- amorphous SiO₂ after drying, with exposed, strained Si and a free OH coverage of 1.4 per nm², inhibitor layer of (dimethylamino)trimethylsilane (bound by SiMe3(NMe2) → SiC3H9* + C2H6N*, opening a bond of the surface), A = 1.45 nm² per cell: rev-vdW-DF2//r²SCAN+rVV10 (remark: r2SCAN+rVV10 missed its lab check on layers' densities and losses; one more molecule would fit; one patch of a glass that a learned potential made; the slab has a lower form) saturation coverage θ_sat (filled until no sites remain or further molecules gain over 1.0 eV less than the first) 0.7 molecules per nm²